Simulation summary

| formula | symmetry | case | experimental value | theory | result |
|---|---|---|---|---|---|
| ZrNbCN | P4/mmm | - | - | PET-OMat-S (machine-learned potential) | lowest q = 0 optical phonon frequency ν_opt (minus sign if imaginary) 193.5 cm⁻¹ |
| Ga3AlP3Sb | Pmm2 | - | - | LDA | lowest q = 0 optical phonon frequency ν_opt (minus sign if imaginary) 60.58 cm⁻¹ |
| Ga6PAs5 | P3m1 | - | - | PET-OMAD-S (machine-learned potential) | lowest q = 0 optical phonon frequency ν_opt (minus sign if imaginary) 36.55 cm⁻¹ |
| Zr4H5 | P-42m | - | - | PET-OMat-S (machine-learned potential) | lowest q = 0 optical phonon frequency ν_opt (minus sign if imaginary) 140.2 cm⁻¹ |
| HfWB | P3m1 | - | - | PET-OMat-S (machine-learned potential) | lowest q = 0 optical phonon frequency ν_opt (minus sign if imaginary) 131.2 cm⁻¹ |
| cubic Rb2SiF6 | Fm-3m | - | refractive index 1.3534 (at 589 nm) | r2SCAN | lowest q = 0 optical phonon frequency ν_opt (minus sign if imaginary) 84.46 cm⁻¹; mean electronic dielectric constant ε∞ 1.885; zero-frequency electronic refractive index (directional average) 1.373; birefringence (ne − no) 0.000 |
| Zn4SSeTe2 | Cm | - | - | PET-MAD-S 1.6 (machine-learned potential) | lowest q = 0 optical phonon frequency ν_opt (minus sign if imaginary) 53.41 cm⁻¹ |
| AlB5N3P3 | C2 | - | - | PET-OMat-S+D3(BJ) (machine-learned potential) | lowest q = 0 optical phonon frequency ν_opt (minus sign if imaginary) -53.24 cm⁻¹ |
| YNbO2S2 | P-4m2 | - | - | PBE | lowest q = 0 optical phonon frequency ν_opt (minus sign if imaginary) -171.8 cm⁻¹ |
| B4 MgO | - | applied [1-100]–[0001] shear of +5.4% | unstrained MgO (Fm-3m): refractive index 1.74 (mean index); unstrained MgO (phase not stated): electronic permittivity 2.95 (square of refractive index, labelled sodium D line) | PBE | lowest q = 0 optical phonon frequency ν_opt (minus sign if imaginary) 185.5 cm⁻¹; mean electronic dielectric constant ε∞ 2.989; zero-frequency electronic refractive index (directional average) 1.729 |
| LiRuPb2 | Fm-3m | - | - | PBEsol | lowest q = 0 optical phonon frequency ν_opt (minus sign if imaginary) 99.62 cm⁻¹ |
| Tl3NbSe4 | I-43m | - | - | PBE | lowest q = 0 optical phonon frequency ν_opt (minus sign if imaginary) 26.88 cm⁻¹; mean electronic dielectric constant ε∞ 7.726; zero-frequency electronic refractive index (directional average) 2.780; birefringence (ne − no) 0.000 |